{"compound": "VCrH", "space_group": "Cm, monoclinic", "method": "DFT-LDA", "electronic DOS in a window of about ±0.2 eV centered on the Fermi energy [states/eV per atom]": 0.634, "mean magnitude of the group velocity on the Fermi surface [10⁵ m/s]": 2.744}
{"compound": "zinc-blende CuBr (110) surface", "system": "film 7.9 angstroms in thickness", "method": "revPBE+U", "remark": "doubtful: the cells may differ in a second way, such as a distortion that only some of them made, so their differences needn't come from the stated change", "valence band maximum below the vacuum level [eV]": 5.79}
{"compound": "Al4AsP2Sb", "space_group": "Amm2, orthorhombic", "method": "DFT (PBE)", "D_calc [g cm⁻³]": 3.216, "mean distance to the closest neighbouring atom [angstrom]": 2.447, "unit-cell edge length a [angstrom]": 4.058, "lattice constant b [angstrom]": 8.120, "lattice parameter c [angstrom]": 11.49, "mean As–neighbor distance (4 nearest neighbors) [angstrom]": 2.497}
{"compound": "NbMoN2", "space_group": "Pmm2, orthorhombic", "method": "DFT-LDA", "electronic DOS in a window of about ±0.4 eV centered on the Fermi energy [states/eV per atom]": 0.382}